DFT results

## ordered Pt₃Si₁.₅Ge₀.₅ (#12)
HISS results
calculated band gap: 0.00 eV

## InNaCl₄ (#82)
HSE06 hybrid DFT results
remark: doubtful: it relaxed to a cell whose proportions differ from the given one's by over 8%; without LO-TO splitting
top optical phonon: 324 cm⁻¹

## Zn₂PdMo (#123)
HSE06 hybrid DFT results
calculated band gap: 0.00 eV

## AlSeCl (#156)
r²SCAN+D3(BJ) results
volume: 25.8 Å³ per atom